Computed values

## pristine Ir(111), ordered monolayer of the sulfonic acid C8H18O3S (R-SO3H → RSO3* + ½ H2, R = octyl), 5.24 molecules per square nanometre, with 1 in the computational cell
rev-vdW-DF2 results
number of gauche bonds in the tails: 0 per cell
mean number of bonds to the surface: 3 per molecule
mean bond length from the molecule's O to the surface's Ir: 2.27 Å

## pristine Ni(111), ordered monolayer of the amine C4H11N (R-NH2 → RNH2*, R = butyl), 5.5 molecules per square nanometre, with 2 in the computational cell
rev-vdW-DF2 results
number of gauche bonds in the tails: 0 per cell
mean number of bonds to the surface: 1 per molecule
mean bond length from the molecule's N to the surface's Ni: 2.06 Å

## bare CoSi2(111), ending in a Si-Co-Si trilayer, ordered monolayer of the amine C10H6F17N (R-NH2 → RNH2*, R = 1H,1H,2H,2H-perfluorodecyl), 3.28 molecules per square nanometre, with 2 in the computational cell
rev-vdW-DF2 results
number of gauche bonds in the tails: 0 per cell
mean number of bonds to the surface: 1 per molecule
mean bond length from the molecule's N to the surface's Si: 2.05 Å

## β-Si$_{3}$N$_{4}$(0001) (6.0 OH/nm², 6.0 NH/nm²), ordered monolayer of the aminosilane C15H33NSi (O-H* + R-SiMe2(NMe2) → O-SiMe2R* + HNMe2, R = undec-10-enyl), 2 molecules per square nanometre, with 1 in the computational cell
rev-vdW-DF2 results
number of gauche bonds in the tails: 0 per cell
mean number of bonds to the surface: 1 per molecule
bond length from the molecule's Si to the surface's O: 1.68 Å